DFT results

LaPt3Ge (Cmcm)
functional: r2SCAN
ε$_2$ at 0.5 eV excluding the intraband (Drude) term: 53
ε$_2$ at 0.75 eV excluding the intraband (Drude) term: 42
ε$_2$ at 1 eV excluding the intraband (Drude) term: 33
ε$_2$ at 1.25 eV excluding the intraband (Drude) term: 34
ε$_2$ at 1.5 eV excluding the intraband (Drude) term: 23
ε$_2$ at 2 eV excluding the intraband (Drude) term: 17

SrSnO$_3$ (#63)
functional: r2SCAN
hole effective mass along [001]: 2.9 m0
hole eff. mass (b direction): 4.8 m0
m*$_h$,a: 5.2 m0

CaPdGe (P-62m)
functional: r2SCAN
ħω_p (intraband, unscreened): 4.06 eV
unscreened plasma energy (minimum over polarisation directions): 3.60 eV
lowest plasmon energy: 13.47 eV
quasi-static Q$_{LSPR}$ (−ε$_1$/ε$_2$) at 633 nm: 0.18
solar absorptance of an opaque sample: 42 %
daylight transmittance of a 10 nm film: 31 %

skutterudite PrFe$_4$Sb$_{12}$
functional: r2SCAN
electric field gradient (EFG) V$_{zz}$ at praseodymium nuclei: 0.00 ×10²¹ V/m²
electric field gradient (EFG) V$_{zz}$ at iron nuclei: 4.65 ×10²¹ V/m²
EFG asymmetry (Fe): 0.00
electric field gradient (EFG) V$_{zz}$ at antimony nuclei: -17.6 ×10²¹ V/m²
EFG asymmetry (Sb): 0.45
magnitude of the Sb quadrupole coupling constant: 230 MHz

KNaAuP (#11)
functional: r2SCAN+rVV10
atomic volume: 24.2 Å³ per atom

LiSmCu$_2$P$_2$ (#164)
functional: r2SCAN
ρλ product along the least favorable axis: 80.3 ×10⁻¹⁶ Ω m²

BaNi$_2$Si$_2$ (#139)
functional: r2SCAN
average atomic basin volume of barium from Bader analysis: 26.2 Å3
average atomic basin volume of nickel from Bader analysis: 15.6 Å3
average atomic basin volume of silicon from Bader analysis: 20.0 Å3

Sr2CuF8 (C2/m)
functional: r2SCAN
atomic volume: 12.7 Å³ per atom

ScMg$_4$Zn$_5$ (#123)
functional: r2SCAN
magnetic moment at the Sc site: 0.23 μ_B

HfZr$_2$Pd$_2$ (#127)
functional: r2SCAN
Hf 5d projected DOS at the Fermi level (states/eV per Hf atom): 1.31
Zr 4d projected DOS at the Fermi level (states/eV per Zr atom): 0.99
Pd 4d projected DOS at the Fermi level (states/eV per Pd atom): 0.18

ScNi$_2$Ge$_2$Si (#139)
functional: r2SCAN
ε$_2$ at 3 eV excluding the intraband (Drude) term: 15
ε$_2$ at 5 eV excluding the intraband (Drude) term: 11

SrTcMnP$_2$ (#119)
functional: r2SCAN
magnetic moment: 0.57 μ_B/atom

CsPmGeBr$_6$ (#149)
functional: r2SCAN+rVV10
effective mass of holes in the a–b plane: 6.3 m0
hole effective mass along [001]: 23 m0

SrAu$_2$Si (#63)
functional: r2SCAN
atomic volume: 21.6 Å³ per atom

ordered KHgSb$_{0.5}$As$_{0.5}$ (#156)
functional: r2SCAN+rVV10
atomic volume: 31.2 Å³ per atom

W$_5$RhIr$_4$ (#123), 193Ir nuclear gamma resonance (NGR) spectrum
functional: r2SCAN
mean isomer shift δ with respect to metallic iridium: 0.78 mm/s

PdIrO$_4$ (#10)
functional: r2SCAN
calculated E$_g$: 0.00 eV

RbURuO6 (Imma)
functional: r2SCAN
magnetic moment: 0.00 μ_B/atom

Pt3Zn7 (C2/m)
functional: r2SCAN
atomic volume: 14.1 Å³ per atom

C$_{10}$H$_8$F$_3$NO (#2)
functional: r2SCAN+rVV10
G-modulus: 4.9 GPa
elastic modulus: 12.9 GPa
transverse contraction ratio: 0.32
mass per unit volume: 1.67 g/cm³
bulk modulus B: 11.2 GPa
A^U: 6.0

Mn$_2$O$_3$F (#38)
functional: r2SCAN+U
plasma frequency ω$_p$: 1.13 eV
r.m.s. Fermi speed: 2.18 ×10⁵ m/s
figure of merit ρ$_{0λ}$: 92.5 ×10⁻¹⁶ Ω m²
smallest intraband plasma frequency: 0.63 eV
maximum Drude plasma frequency: 1.53 eV
ρλ product along the best axis: 48.0 ×10⁻¹⁶ Ω m²

Zr$_2$PtAl$_3$ (#166)
functional: r2SCAN
electric field gradient (EFG) V$_{zz}$ at zirconium nuclei: -1.69 ×10²¹ V/m²
EFG asymmetry (Zr): 0.00
magnitude of the Zr quadrupole coupling constant: 7.18 MHz
highest-frequency Zr NQR line: 2.15 MHz
electric field gradient (EFG) V$_{zz}$ at aluminum nuclei: -1.08 ×10²¹ V/m²
EFG asymmetry (Al): 0.80

Y$_6$Ru$_5$Ag (#71)
functional: r2SCAN
electric field gradient (EFG) V$_{zz}$ at silver nuclei: 2.82 ×10²¹ V/m²
EFG asymmetry (Ag): 0.07

CaRu$_4$P$_{12}$ (#204)
functional: r2SCAN
incompressibility: 168 GPa